When Ca6Pd2Ge in P31m is calculated with HSE06 hybrid DFT, the density of states within about 0.4 eV of the Fermi level is 0.460 states/eV per atom.
We ran BLYP on a neutral vacancy on the Nb sublattice (VNb) (site 3 of 3) in hexagonal ZrNb<sub>5</sub>N<sub>6</sub> in P-6m2 (48-atom cell) and found that its density of states within about 0.4 eV of the Fermi level is 0.303 states/eV per atom.
When monoclinic ordered Ge<sub>1.5</sub>Si<sub>1.5</sub>C<sub>2</sub> in C2 is calculated with vdW-DF2, the density of states within about 0.4 eV of the Fermi level is 0.116 states/eV per atom.
When hexagonal V<sub>5</sub>P<sub>3</sub>N in P6<sub>3</sub>/mcm is calculated with DFT-LDA, the density of states within about 0.4 eV of the Fermi level is 0.836 states/eV per atom.
We ran DFT-LDA on Ca2MgRuO6 in C2/m and found that its density of states within about 0.4 eV of the Fermi level is 0.465 states/eV per atom, its spin polarisation near the Fermi level is 27.82 % and its largest spin moment on one atom is 0.990 μB.
We ran r²SCAN+D3(BJ) on Rh2AgSi in P4/mmm and found that its density of states within about 0.4 eV of the Fermi level is 0.440 states/eV per atom.
We ran HSE03 on Ta substituting for Hf in HfRu3C in Pm-3m (1 in 8) and found that its density of states within about 0.4 eV of the Fermi level is 0.236 states/eV per atom.
We ran SCAN+rVV10 on a Si-on-As substitution (SiAs) (5-fold site) in tetragonal HfZrGe<sub>2</sub>As<sub>2</sub> in P4mm (1 in 8) and found that its density of states within about 0.4 eV of the Fermi level is 0.322 states/eV per atom.
When a neutral vacancy on the Mg sublattice (VMg) (site 1 of 2) in rhombohedral Mg<sub>2</sub>PtGaO<sub>6</sub> in R3 (40-atom cell) is calculated with r²SCAN+D3(BJ) (remark: doubtful: the average over energy may be far from the value at the Fermi level itself, and can even change the other way), the density of states within about 0.4 eV of the Fermi level is 0.479 states/eV per atom.
When a neutral O interstitial in Rh3CoAl4 in P4/mmm (32-atom cell) is calculated with r2SCAN meta-GGA, the density of states within about 0.4 eV of the Fermi level is 0.228 states/eV per atom, the spin polarisation near the Fermi level is 16.64 %, the net spin moment of the cell is 1.887 μB and the largest spin moment on one atom is 0.821 μB.
We ran DFT-LDA on hexagonal Ca<sub>2</sub>TiIr<sub>3</sub> in P6<sub>3</sub>/mmc and found that its density of states within about 0.4 eV of the Fermi level is 0.680 states/eV per atom.
When monoclinic Ba<sub>2</sub>Ir<sub>2</sub>BSn<sub>2</sub> in C2/m is calculated with vdW-DF3-opt1, the density of states within about 0.4 eV of the Fermi level is 0.436 states/eV per atom.
When monoclinic Ag<sub>9</sub>Ga<sub>2</sub>Sn<sub>16</sub> in Cm (close pair) is calculated with AM05, the density of states within about 0.4 eV of the Fermi level is 0.391 states/eV per atom.
When As substituting for Al in γ′-Ni3Al in Pm-3m (1 in 8) is calculated with DFT (PBEsol), the density of states within about 0.4 eV of the Fermi level is 0.957 states/eV per atom, the spin polarisation near the Fermi level is -16.75 %, the net spin moment of the cell is 3.872 μB and the largest spin moment on one atom is 0.182 μB.
We ran rev-vdW-DF2 on a Zn-on-Si substitution (ZnSi) (4-fold site) in rhombohedral IrNiSi<sub>4</sub> in R-3m (1 in 16) and found that its density of states within about 0.4 eV of the Fermi level is 0.275 states/eV per atom.
When a Re-on-Pt substitution (RePt) (4-fold site) in trigonal Pt<sub>2</sub>Si (diplatinum silicide) in P31m (1 in 18) is calculated with HSE06 hybrid DFT, the density of states within about 0.4 eV of the Fermi level is 0.229 states/eV per atom.
We ran SCAN+rVV10 on a Ga-on-Hf substitution (GaHf) (6-fold site) in trigonal Hf<sub>2</sub>TaS<sub>5</sub>Te in P3m1 (1 in 8) and found that its density of states within about 0.4 eV of the Fermi level is 0.339 states/eV per atom.
When tetragonal Li<sub>4</sub>PtO<sub>4</sub> in I4/m is calculated with DFT-LDA (remark: doubtful: a missing or small moment may come from starting with too little spin, or none), the density of states within about 0.4 eV of the Fermi level is 0.702 states/eV per atom.
When monoclinic TiMoGe<sub>4</sub> in C2/m is calculated with SOGGA, the density of states within about 0.4 eV of the Fermi level is 0.388 states/eV per atom.
We ran DFT (PBEsol) on trigonal Pt<sub>5</sub>NiAl<sub>9</sub> in P3m1 and found that its density of states within about 0.4 eV of the Fermi level is 0.205 states/eV per atom.
When hexagonal La<sub>4</sub>Zn<sub>3</sub>Si<sub>5</sub> in P-6m2 is calculated with DFT (PBEsol), the density of states within about 0.4 eV of the Fermi level is 0.475 states/eV per atom.
When a neutral Cu vacancy (site 4 of 7) in Pd2Cu13 in P-1 (30-atom cell) is calculated with r2SCAN meta-GGA, the density of states within about 0.4 eV of the Fermi level is 0.304 states/eV per atom.
When monoclinic ordered Zr<sub>0.5</sub>Ti<sub>0.5</sub>Se<sub>2</sub> in P2/m is calculated with LAK (remark: doubtful: the average over energy may be far from the value at the Fermi level itself, and can even change the other way), the density of states within about 0.4 eV of the Fermi level is 0.135 states/eV per atom.
When a W-on-Nb substitution (W<sub>Nb</sub>) in orthorhombic TiV<sub>2</sub>NbO<sub>8</sub> in Cmm2 (1 in 4) is calculated with DFT (PBEsol), the density of states within about 0.4 eV of the Fermi level is 0.396 states/eV per atom, the spin polarisation near the Fermi level is 75.69 %, the net spin moment of the cell is 12.98 μB and the largest spin moment on one atom is 1.271 μB.
When a neutral Zr-on-As antisite defect (ZrAs) in orthorhombic ZrIrAs in Imm2 (24-atom cell) is calculated with vdW-DF-cx, the density of states within about 0.4 eV of the Fermi level is 0.482 states/eV per atom.
When a Ga-on-Al substitution (GaAl) in cubic HfFePtAl in F-43m (1 in 8) is calculated with r²SCAN+rVV10, the density of states within about 0.4 eV of the Fermi level is 0.528 states/eV per atom, the spin polarisation near the Fermi level is 10.61 %, the net spin moment of the cell is 8.133 μB and the largest spin moment on one atom is 1.396 μB.
When Co4In4Sn2BiSb in Pm is calculated with r2SCAN meta-GGA, the density of states within about 0.4 eV of the Fermi level is 0.707 states/eV per atom and the energy of mixing from Co2In2SnSb and Co2In2SnBi in the R3m structure is 0.903 meV/atom.
We ran DFT (PBEsol) on a neutral vacancy on the Nb sublattice (VNb) (site 1 of 4) in orthorhombic TaNb<sub>7</sub>N<sub>5</sub> in Amm2 (26-atom cell) and found that its density of states within about 0.4 eV of the Fermi level is 0.525 states/eV per atom.
We ran mTASK on tetragonal Mg<sub>4</sub>AlSn in P4/mmm and found that its density of states within about 0.4 eV of the Fermi level is 0.311 states/eV per atom.
When cubic TiW<sub>3</sub> in Fm-3m is calculated with r2SCAN meta-GGA, the density of states within about 0.4 eV of the Fermi level is 0.802 states/eV per atom.
When the neutral Va_Mg defect in MgVGaO4 in #74 (28-atom cell) is calculated with DFT-LDA, the density of states within about 0.4 eV of the Fermi level is 0.406 states/eV per atom, the spin polarisation near the Fermi level is 71.50 %, the net spin moment of the cell is 5.305 μB and the largest spin moment on one atom is 1.198 μB.
We ran HISS on a W-on-Nb substitution (WNb) in cubic NbNi<sub>5</sub> in F-43m (1 in 4) and found that its density of states within about 0.4 eV of the Fermi level is 0.435 states/eV per atom.